Calculations on Sr5Al5Sn [#187] with r2SCAN meta-GGA yield a Sr 4d projected DOS at the Fermi level (states/eV per Sr atom) of 0.30, an Al 3p projected DOS at the Fermi level (states/eV per Al atom) of 0.32, a Sn 5s projected DOS at the Fermi level (states/eV per Sn atom) of 0.009 and a Sn 5p projected DOS at the Fermi level (states/eV per Sn atom) of 0.36. Calculations on ErAu [#221] with r2SCAN meta-GGA yield an Er 5d projected DOS at the Fermi level (states/eV per Er atom) of 0.56 and an Au 5d projected DOS at the Fermi level (states/eV per Au atom) of 0.073. With r2SCAN meta-GGA, we obtain for Zr2TiRh5 [#55] a Zr 4d projected DOS at the Fermi level (states/eV per Zr atom) of 0.31, a Ti 3d projected DOS at the Fermi level (states/eV per Ti atom) of 0.40 and a Rh 4d projected DOS at the Fermi level (states/eV per Rh atom) of 0.38. Calculations on BaZrIr [P4/nmm] with r2SCAN meta-GGA yield a Ba 5d projected DOS at the Fermi level (states/eV per Ba atom) of 0.98, a Zr 4d projected DOS at the Fermi level (states/eV per Zr atom) of 1.11 and an Ir 5d projected DOS at the Fermi level (states/eV per Ir atom) of 0.33. With r2SCAN meta-GGA, we obtain for Mg3MoPd12 [P4/mmm] a Mo 4d projected DOS at the Fermi level (states/eV per Mo atom) of 1.12 and a Pd 4d projected DOS at the Fermi level (states/eV per Pd atom) of 0.71. Calculations on HfZrTiNi3PdAs4 [#6] with r2SCAN meta-GGA yield a Hf 5d projected DOS at the Fermi level (states/eV per Hf atom) of 0.14, a Zr 4d projected DOS at the Fermi level (states/eV per Zr atom) of 0.18, a Ti 3d projected DOS at the Fermi level (states/eV per Ti atom) of 0.30, a Ni 3d projected DOS at the Fermi level (states/eV per Ni atom) of 0.14, a Pd 4d projected DOS at the Fermi level (states/eV per Pd atom) of 0.054 and an As 4s projected DOS at the Fermi level (states/eV per As atom) of 0.004. With r2SCAN meta-GGA, we obtain for Mg8AgAu2 [#71] an Ag 4d projected DOS at the Fermi level (states/eV per Ag atom) of 0.023 and an Au 5d projected DOS at the Fermi level (states/eV per Au atom) of 0.032. With r2SCAN meta-GGA, we obtain for MnPt14Cu [P4/mmm] a Mn 3d projected DOS at the Fermi level (states/eV per Mn atom) of 0.28, a Pt 5d projected DOS at the Fermi level (states/eV per Pt atom) of 1.23 and a Cu 3d projected DOS at the Fermi level (states/eV per Cu atom) of 0.33. With r2SCAN meta-GGA, we obtain for RaSr3Pd2O4F4 [#99] a Ra 6d projected DOS at the Fermi level (states/eV per Ra atom) of 0.015, a Sr 4d projected DOS at the Fermi level (states/eV per Sr atom) of 0.024, a Pd 4d projected DOS at the Fermi level (states/eV per Pd atom) of 0.80, an O 2p projected DOS at the Fermi level (states/eV per O atom) of 0.34 and a F 2p projected DOS at the Fermi level (states/eV per F atom) of 0.003. Calculations on Sr2Ca3As3 [P63/mcm] with r²SCAN+rVV10 yield a Sr 4d projected DOS at the Fermi level (states/eV per Sr atom) of 0.029, a Ca 3d projected DOS at the Fermi level (states/eV per Ca atom) of 0.13, an As 4s projected DOS at the Fermi level (states/eV per As atom) of 0.005 and an As 4p projected DOS at the Fermi level (states/eV per As atom) of 0.026. With r2SCAN meta-GGA, we obtain for Sc2NiSn6 [#65] a Sc 3d projected DOS at the Fermi level (states/eV per Sc atom) of 0.54, a Ni 3d projected DOS at the Fermi level (states/eV per Ni atom) of 0.18, a Sn 5s projected DOS at the Fermi level (states/eV per Sn atom) of 0.030 and a Sn 5p projected DOS at the Fermi level (states/eV per Sn atom) of 0.21. Calculations on ordered Mg0.75Zn0.25 [#63] with r2SCAN meta-GGA yield a Zn 3d projected DOS at the Fermi level (states/eV per Zn atom) of 0.004. With r2SCAN meta-GGA, we obtain for Ni7GaAs2 [#139] a Ni 3d projected DOS at the Fermi level (states/eV per Ni atom) of 0.35, a Ga 4s projected DOS at the Fermi level (states/eV per Ga atom) of 0.059, a Ga 4p projected DOS at the Fermi level (states/eV per Ga atom) of 0.14, an As 4s projected DOS at the Fermi level (states/eV per As atom) of 0.024 and an As 4p projected DOS at the Fermi level (states/eV per As atom) of 0.27. With r2SCAN meta-GGA, we obtain for Y2BiTeO8 [#65] an Y 4d projected DOS at the Fermi level (states/eV per Y atom) of 0.042, a Bi 6s projected DOS at the Fermi level (states/eV per Bi atom) of 0.39, a Bi 6p projected DOS at the Fermi level (states/eV per Bi atom) of 0.010, a Te 5s projected DOS at the Fermi level (states/eV per Te atom) of 0.009, a Te 5p projected DOS at the Fermi level (states/eV per Te atom) of 0.002 and an O 2p projected DOS at the Fermi level (states/eV per O atom) of 0.13. With r2SCAN meta-GGA, we obtain for Y8In [#139] an Y 4d projected DOS at the Fermi level (states/eV per Y atom) of 0.82, an In 5s projected DOS at the Fermi level (states/eV per In atom) of 0.020 and an In 5p projected DOS at the Fermi level (states/eV per In atom) of 0.27. Calculations on Ca5LaAg6 [#65] with r2SCAN meta-GGA yield a Ca 3d projected DOS at the Fermi level (states/eV per Ca atom) of 0.63, a La 5d projected DOS at the Fermi level (states/eV per La atom) of 1.71, a La 4f projected DOS at the Fermi level (states/eV per La atom) of 0.14 and an Ag 4d projected DOS at the Fermi level (states/eV per Ag atom) of 0.042. Calculations on HfZr2Ni [#63] with r2SCAN meta-GGA yield a Hf 5d projected DOS at the Fermi level (states/eV per Hf atom) of 1.22, a Zr 4d projected DOS at the Fermi level (states/eV per Zr atom) of 0.96 and a Ni 3d projected DOS at the Fermi level (states/eV per Ni atom) of 0.41. With r2SCAN meta-GGA, we obtain for Mn4ZnSiC2 [#187] a Mn 3d projected DOS at the Fermi level (states/eV per Mn atom) of 0.17, a Zn 3d projected DOS at the Fermi level (states/eV per Zn atom) of 0.004, a Si 3p projected DOS at the Fermi level (states/eV per Si atom) of 0.059 and a C 2p projected DOS at the Fermi level (states/eV per C atom) of 0.022. With r2SCAN meta-GGA, we obtain for Hf4ZnGa3 [Pmm2] a Hf 5d projected DOS at the Fermi level (states/eV per Hf atom) of 0.88, a Zn 3d projected DOS at the Fermi level (states/eV per Zn atom) of 0.030, a Ga 4s projected DOS at the Fermi level (states/eV per Ga atom) of 0.006 and a Ga 4p projected DOS at the Fermi level (states/eV per Ga atom) of 0.16. With r2SCAN meta-GGA, we obtain for CaPd3P2 [C2/m] a Ca 3d projected DOS at the Fermi level (states/eV per Ca atom) of 0.27, a Pd 4d projected DOS at the Fermi level (states/eV per Pd atom) of 0.37 and a P 3p projected DOS at the Fermi level (states/eV per P atom) of 0.50. Calculations on YSc2Ga6 [#191] with r2SCAN meta-GGA yield an Y 4d projected DOS at the Fermi level (states/eV per Y atom) of 0.54, a Sc 3d projected DOS at the Fermi level (states/eV per Sc atom) of 0.70, a Ga 4s projected DOS at the Fermi level (states/eV per Ga atom) of 0.020 and a Ga 4p projected DOS at the Fermi level (states/eV per Ga atom) of 0.18. Calculations on NiSn4 [#68] with r2SCAN meta-GGA yield a Ni 3d projected DOS at the Fermi level (states/eV per Ni atom) of 0.48, a Sn 5s projected DOS at the Fermi level (states/eV per Sn atom) of 0.093 and a Sn 5p projected DOS at the Fermi level (states/eV per Sn atom) of 0.32. Calculations on Y11Co4Ga9 [Cmmm] with r2SCAN meta-GGA yield an Y 4d projected DOS at the Fermi level (states/eV per Y atom) of 0.52, a Co 3d projected DOS at the Fermi level (states/eV per Co atom) of 0.52, a Ga 4s projected DOS at the Fermi level (states/eV per Ga atom) of 0.021 and a Ga 4p projected DOS at the Fermi level (states/eV per Ga atom) of 0.29. Calculations on Pt5Al [#65] with r2SCAN meta-GGA yield a Pt 5d projected DOS at the Fermi level (states/eV per Pt atom) of 0.94 and an Al 3p projected DOS at the Fermi level (states/eV per Al atom) of 0.11.